First-principles data

Ge1 Pt2 Sr1 (#194), (10-10) facet, film 11.3 angstroms in thickness; v2-sregTM; DOS within ~0.2 eV of E_F 0.480 states/eV per atom
Ir8 Ta1 (#139); BLYP; DOS within ~0.2 eV of E_F 0.910 states/eV per atom
In2 La2 Ni1 Pt3 (#156), (11-20) facet, film 4.6 angstroms in thickness; r2SCAN+rVV10; DOS within ~0.2 eV of E_F 0.520 states/eV per atom
La1 Ru1 Zn1, (10-10)-oriented slab, roughly 12 angstroms thick, using the ordered phase's crystallographic axes; HSE06; DOS within ~0.2 eV of E_F 0.466 states/eV per atom